Within r2SCAN, SbP2O7 (P21/c) is found to have a hole effective mass mh* at 2° from [100] of 19 m_0 and an effective mass of holes at 2° to the ab-plane normal of 29 m_0.
Within r2SCAN+rVV10, PoBr (#12) is found to have an effective mass of holes at 13° to the ab-plane normal of 0.50 m_0, a hole effective mass mh* at 13° from [100] of 2.7 m_0 and a b-axis hole effective mass of 2.8 m_0.
Within r2SCAN, Fr₂ThF₆ (#189) is found to have an ab-plane hole mass of 20 m_0 and a hole effective mass along c of 14 m_0.
Within r2SCAN, SrCaF₄ (#141) is found to have an ab-plane hole mass of 2.9 m_0 and a hole effective mass along c of 2.3 m_0.